ZnSc2SnN4 (Pm) by GW (G₀W₀@PBE) → calculated band-gap energy 1.61 eV
InAlPSb (P3m1) by HSE06 → calculated band-gap energy 0.76 eV
Sc8Si (I4/mmm) by HSE12 (remark: doubtful: it relaxed to a cell whose proportions differ from the given one's by over 8%) → calculated band-gap energy 0.00 eV
trigonal TaHf$_{2}$S$_{4}$Se$_{2}$ (No. 156) by HSE06+D3(BJ) → calculated band-gap energy 0.00 eV
monoclinic ordered In$_{0.5}$Al$_{0.5}$S (No. 15), in the unit cell of InAlSe$_{2}$ by HSE06 → calculated band-gap energy 1.22 eV
monoclinic Co-Ir-Pt-Al compound CoIrPt$_{4}$Al$_{8}$ (No. 12) by HSE06 → calculated band-gap energy 0.00 eV
CoPdCu (Imm2) by PBEsol → calculated band-gap energy 0.00 eV
trigonal In$_{7}$GaN$_{5}$As$_{3}$ (No. 156) by M06-2X → calculated band-gap energy 1.01 eV